Calculated properties

Q: What does r²SCAN give for alpha-pentalithium gallate (calculated at 600 K)?
A: The κL along a in a single 100 nm grain is 2.9 W m-1 K-1, the grain-interior phonon thermal conductivity parallel to b at 100 nm grain size is 2.7 W m-1 K-1 and the grain-interior phonon thermal conductivity parallel to c at 100 nm grain size is 2.6 W m-1 K-1.

Q: What does r²SCAN give for Bi₄Pd₄Zr₃ [No. 121] (calculated at 600 K)?
A: The κL along a in a single 100 nm grain is 1.8 W m-1 K-1, the grain-interior phonon thermal conductivity parallel to b at 100 nm grain size is 1.8 W m-1 K-1 and the grain-interior phonon thermal conductivity parallel to c at 100 nm grain size is 1.6 W m-1 K-1.

Task: estimate the r2SCAN+rVV10 result for La₂BaSe₄ [No. 62] (calculated at 600 K).
Answer: κL along a in a single 100 nm grain 0.59 W m-1 K-1, grain-interior phonon thermal conductivity parallel to b at 100 nm grain size 0.96 W m-1 K-1 and grain-interior phonon thermal conductivity parallel to c at 100 nm grain size 0.62 W m-1 K-1

Task: estimate the r²SCAN result for AlVO₄ (aluminum vanadate) [No. 2] (calculated at 300 K).
Answer: κL along a in a single 100 nm grain 5.5 W m-1 K-1, grain-interior phonon thermal conductivity parallel to b at 100 nm grain size 4.8 W m-1 K-1 and grain-interior phonon thermal conductivity parallel to c at 100 nm grain size 4.1 W m-1 K-1

Task: estimate the r2SCAN+rVV10 result for ZnSrSb [No. 12] (calculated at 300 K).
Answer: κL along a in a single 100 nm grain 2.2 W m-1 K-1, grain-interior phonon thermal conductivity parallel to b at 100 nm grain size 1.7 W m-1 K-1 and grain-interior phonon thermal conductivity parallel to c at 100 nm grain size 1.1 W m-1 K-1

Task: estimate the r²SCAN result for CeCa₄N₄ [No. 12] (calculated at 600 K).
Answer: κL along a in a single 100 nm grain 1.6 W m-1 K-1, grain-interior phonon thermal conductivity parallel to b at 100 nm grain size 2.6 W m-1 K-1 and grain-interior phonon thermal conductivity parallel to c at 100 nm grain size 1.5 W m-1 K-1

Q: What does r2SCAN+rVV10 give for MnPSe₃ (manganese phosphorus triselenide) [No. 12] (calculated at 600 K)?
A: The κL along a in a single 100 nm grain is 1.8 W m-1 K-1, the grain-interior phonon thermal conductivity parallel to b at 100 nm grain size is 1.8 W m-1 K-1 and the grain-interior phonon thermal conductivity parallel to c at 100 nm grain size is 0.56 W m-1 K-1.

Task: estimate the r²SCAN result for WTaTlO₆ [No. 46] (calculated at 300 K).
Answer: κL along a in a single 100 nm grain 1.7 W m-1 K-1, grain-interior phonon thermal conductivity parallel to b at 100 nm grain size 1.4 W m-1 K-1 and grain-interior phonon thermal conductivity parallel to c at 100 nm grain size 1.4 W m-1 K-1

Q: What does r²SCAN give for post-perovskite magnesium metagermanate [No. 63] (calculated at 300 K)?
A: The κL along a in a single 100 nm grain is 7.0 W m-1 K-1, the grain-interior phonon thermal conductivity parallel to b at 100 nm grain size is 2.4 W m-1 K-1 and the grain-interior phonon thermal conductivity parallel to c at 100 nm grain size is 5.1 W m-1 K-1.

Task: estimate the r2SCAN+rVV10 result for chalcopyrite AgGaSe2 [I-42d] (at 300 K).
Answer: κL along a in a single 100 nm grain 0.63 W m-1 K-1, grain-interior phonon thermal conductivity parallel to b at 100 nm grain size 0.63 W m-1 K-1 and grain-interior phonon thermal conductivity parallel to c at 100 nm grain size 0.59 W m-1 K-1

Q: What does r²SCAN give for ScGeNbO₆ [No. 102] (calculated at 600 K)?
A: The κL along a in a single 100 nm grain is 4.2 W m-1 K-1, the grain-interior phonon thermal conductivity parallel to b at 100 nm grain size is 4.2 W m-1 K-1 and the grain-interior phonon thermal conductivity parallel to c at 100 nm grain size is 3.9 W m-1 K-1.

Task: estimate the r²SCAN result for Pt₂KS₃ [No. 166] (calculated at 600 K).
Answer: κL along a in a single 100 nm grain 1.8 W m-1 K-1, grain-interior phonon thermal conductivity parallel to b at 100 nm grain size 1.8 W m-1 K-1 and grain-interior phonon thermal conductivity parallel to c at 100 nm grain size 0.28 W m-1 K-1

Q: What does r2SCAN+rVV10 give for BSF [No. 11] (calculated at 300 K)?
A: The κL along a in a single 100 nm grain is 0.62 W m-1 K-1, the grain-interior phonon thermal conductivity parallel to b at 100 nm grain size is 14 W m-1 K-1 and the grain-interior phonon thermal conductivity parallel to c at 100 nm grain size is 1.3 W m-1 K-1.

Q: What does r2SCAN+rVV10 give for Pt₃CoO₈ [No. 166] (calculated at 600 K)?
A: The κL along a in a single 100 nm grain is 30 W m-1 K-1, the grain-interior phonon thermal conductivity parallel to b at 100 nm grain size is 30 W m-1 K-1 and the grain-interior phonon thermal conductivity parallel to c at 100 nm grain size is 1.4 W m-1 K-1.

Task: estimate the r²SCAN result for PtAgO₂ [No. 10] (calculated at 300 K).
Answer: κL along a in a single 100 nm grain 2.9 W m-1 K-1, grain-interior phonon thermal conductivity parallel to b at 100 nm grain size 15 W m-1 K-1 and grain-interior phonon thermal conductivity parallel to c at 100 nm grain size 5.2 W m-1 K-1

Task: estimate the r2SCAN+rVV10 result for Rb2NaPaTe4 [P2/m] (at 300 K).
Answer: κL along a in a single 100 nm grain 0.67 W m-1 K-1, grain-interior phonon thermal conductivity parallel to b at 100 nm grain size 1.1 W m-1 K-1 and grain-interior phonon thermal conductivity parallel to c at 100 nm grain size 1.1 W m-1 K-1

Task: estimate the r²SCAN result for Al₂BaSiS₆ [No. 1] (calculated at 300 K).
Answer: κL along a in a single 100 nm grain 1.0 W m-1 K-1, grain-interior phonon thermal conductivity parallel to b at 100 nm grain size 1.1 W m-1 K-1 and grain-interior phonon thermal conductivity parallel to c at 100 nm grain size 0.95 W m-1 K-1

Task: estimate the r²SCAN result for ScAsO₃ [No. 160] (calculated at 300 K).
Answer: κL along a in a single 100 nm grain 7.2 W m-1 K-1, grain-interior phonon thermal conductivity parallel to b at 100 nm grain size 7.2 W m-1 K-1 and grain-interior phonon thermal conductivity parallel to c at 100 nm grain size 4.2 W m-1 K-1

Task: estimate the r²SCAN result for PrKO₂ [No. 166] (calculated at 300 K).
Answer: κL along a in a single 100 nm grain 5.5 W m-1 K-1, grain-interior phonon thermal conductivity parallel to b at 100 nm grain size 5.5 W m-1 K-1 and grain-interior phonon thermal conductivity parallel to c at 100 nm grain size 1.9 W m-1 K-1

Q: What does r2SCAN+U give for monoclinic iron(III) niobate [No. 13] (calculated at 300 K)?
A: The κL along a in a single 100 nm grain is 5.9 W m-1 K-1, the grain-interior phonon thermal conductivity parallel to b at 100 nm grain size is 3.9 W m-1 K-1 and the grain-interior phonon thermal conductivity parallel to c at 100 nm grain size is 7.0 W m-1 K-1.

Task: estimate the r²SCAN result for AlIn₃O₆ [No. 148] (calculated at 300 K).
Answer: κL along a in a single 100 nm grain 6.5 W m-1 K-1, grain-interior phonon thermal conductivity parallel to b at 100 nm grain size 6.5 W m-1 K-1 and grain-interior phonon thermal conductivity parallel to c at 100 nm grain size 5.2 W m-1 K-1

Task: estimate the r²SCAN result for Fe₂Sr₂OSe₂F₂ [No. 139] (calculated at 600 K).
Answer: κL along a in a single 100 nm grain 2.0 W m-1 K-1, grain-interior phonon thermal conductivity parallel to b at 100 nm grain size 2.0 W m-1 K-1 and grain-interior phonon thermal conductivity parallel to c at 100 nm grain size 0.87 W m-1 K-1

Task: estimate the r2SCAN+U result for WCoSmNaO₆ [No. 4] (calculated at 300 K).
Answer: κL along a in a single 100 nm grain 2.6 W m-1 K-1, grain-interior phonon thermal conductivity parallel to b at 100 nm grain size 2.8 W m-1 K-1 and grain-interior phonon thermal conductivity parallel to c at 100 nm grain size 2.1 W m-1 K-1

Q: What does r²SCAN give for ScAlTeO6 [P-31c] (at 600 K)?
A: The κL along a in a single 100 nm grain is 5.2 W m-1 K-1, the grain-interior phonon thermal conductivity parallel to b at 100 nm grain size is 5.2 W m-1 K-1 and the grain-interior phonon thermal conductivity parallel to c at 100 nm grain size is 3.8 W m-1 K-1.

Task: estimate the r2SCAN+rVV10 result for AlBa₃As₃ [No. 64] (calculated at 600 K).
Answer: κL along a in a single 100 nm grain 0.55 W m-1 K-1, grain-interior phonon thermal conductivity parallel to b at 100 nm grain size 0.52 W m-1 K-1 and grain-interior phonon thermal conductivity parallel to c at 100 nm grain size 0.55 W m-1 K-1

Task: estimate the r²SCAN result for inverse spinel magnesium gallate [No. 74] (calculated at 600 K).
Answer: κL along a in a single 100 nm grain 8.0 W m-1 K-1, grain-interior phonon thermal conductivity parallel to b at 100 nm grain size 7.4 W m-1 K-1 and grain-interior phonon thermal conductivity parallel to c at 100 nm grain size 6.8 W m-1 K-1

Q: What does r2SCAN+U give for SrVO3 [P21/m] (at 300 K)?
A: The κL along a in a single 100 nm grain is 3.0 W m-1 K-1, the grain-interior phonon thermal conductivity parallel to b at 100 nm grain size is 4.8 W m-1 K-1 and the grain-interior phonon thermal conductivity parallel to c at 100 nm grain size is 1.8 W m-1 K-1.

Task: estimate the r2SCAN+rVV10 result for In₂CaBa₂P₄ [No. 12] (calculated at 300 K).
Answer: κL along a in a single 100 nm grain 1.3 W m-1 K-1, grain-interior phonon thermal conductivity parallel to b at 100 nm grain size 2.5 W m-1 K-1 and grain-interior phonon thermal conductivity parallel to c at 100 nm grain size 1.1 W m-1 K-1

Q: What does r2SCAN+rVV10 give for alpha-beryllium iodide (calculated at 300 K)?
A: The κL along a in a single 100 nm grain is 0.46 W m-1 K-1, the grain-interior phonon thermal conductivity parallel to b at 100 nm grain size is 0.43 W m-1 K-1 and the grain-interior phonon thermal conductivity parallel to c at 100 nm grain size is 3.0 W m-1 K-1.

Q: What does r2SCAN+rVV10 give for SrCa2Te3 [Immm] (at 600 K)?
A: The κL along a in a single 100 nm grain is 2.2 W m-1 K-1, the grain-interior phonon thermal conductivity parallel to b at 100 nm grain size is 2.6 W m-1 K-1 and the grain-interior phonon thermal conductivity parallel to c at 100 nm grain size is 2.0 W m-1 K-1.

Task: estimate the r2SCAN+U result for LiCo(SO4)F [P-1] (at 600 K).
Answer: κL along a in a single 100 nm grain 1.6 W m-1 K-1, grain-interior phonon thermal conductivity parallel to b at 100 nm grain size 1.8 W m-1 K-1 and grain-interior phonon thermal conductivity parallel to c at 100 nm grain size 1.5 W m-1 K-1

Q: What does r2SCAN+U give for Ni₇Sr₉O₂₁ [No. 167] (calculated at 300 K)?
A: The κL along a in a single 100 nm grain is 1.1 W m-1 K-1, the grain-interior phonon thermal conductivity parallel to b at 100 nm grain size is 1.1 W m-1 K-1 and the grain-interior phonon thermal conductivity parallel to c at 100 nm grain size is 1.6 W m-1 K-1.